DFT results

Task: estimate the r2SCAN+rVV10 result for Cs<sub>2</sub>Ag<sub>2</sub>PaTe<sub>4</sub> in C222.
Answer: electron density of states mass 17 m_e, effective density of conduction states at 300 K 1.7e+21 per cm³, distance to the next conduction band of its spin 0.00 eV, hole density of states mass 17 m_e, effective density of valence states at 300 K 1.7e+21 per cm³ and distance to the next valence band of its spin 0.41 eV

Task: estimate the r2SCAN result for Rb2LiRhF6 in R-3m.
Answer: electron density of states mass 17 m_e, effective density of conduction states at 300 K 1.7e+21 per cm³, distance to the next conduction band 0.03 eV, hole mass 43 m_e, hole density of states mass 35 m_e and effective density of valence states at 300 K 5.1e+21 per cm³

Q: What does r2SCAN+rVV10 give for K<sub>2</sub>Tl<sub>3</sub>InCl<sub>6</sub> in C2/m?
A: The electron density of states mass is 0.93 m_e, the effective density of conduction states at 300 K is 2.2e+19 per cm³, the distance to the next conduction band is 0.36 eV, the hole mass is 0.66 m_e, the hole density of states mass is 1.9 m_e and the effective density of valence states at 300 K is 6.5e+19 per cm³.

Task: estimate the r2SCAN+U result for Sr<sub>2</sub>Fe<sub>2</sub>(PO<sub>4</sub>)<sub>3</sub>F<sub>2</sub> in P-1.
Answer: electron density of states mass 5.4 m_e, effective density of conduction states at 300 K 3.2e+20 per cm³, distance to the next conduction band of its spin 0.00 eV, hole mass 11 m_e, hole density of states mass 8.0 m_e and effective density of valence states at 300 K 5.7e+20 per cm³

Q: What does r2SCAN give for calcium hafnate in R-3c?
A: The electron density of states mass is 0.68 m_e, the effective density of conduction states at 300 K is 1.4e+19 per cm³, the distance to the next conduction band is 0.21 eV, the hole mass is 1.0 m_e, the hole density of states mass is 0.93 m_e and the effective density of valence states at 300 K is 2.3e+19 per cm³.

Q: What does r2SCAN+rVV10 give for C<sub>11</sub>H<sub>12</sub>NO<sub>5</sub>P in P2<sub>1</sub>?
A: The electron density of states mass is 4.8 m_e, the effective density of conduction states at 300 K is 2.6e+20 per cm³, the distance to the next conduction band is 0.11 eV, the hole mass is 35 m_e, the hole density of states mass is 21 m_e and the effective density of valence states at 300 K is 2.3e+21 per cm³.

Task: estimate the r2SCAN result for Pb12Ta9O20F29 in I4/m.
Answer: electron density of states mass 5.6 m_e, effective density of conduction states at 300 K 3.3e+20 per cm³, distance to the next conduction band 0.00 eV, hole mass 5.5 m_e, hole density of states mass 7.5 m_e and effective density of valence states at 300 K 5.2e+20 per cm³

Task: estimate the r2SCAN result for Li3In(BO3)2 in P21/c.
Answer: electron density of states mass 0.62 m_e, effective density of conduction states at 300 K 1.2e+19 per cm³, distance to the next conduction band 0.95 eV, hole mass 6.0 m_e, hole density of states mass 9.3 m_e and effective density of valence states at 300 K 7.2e+20 per cm³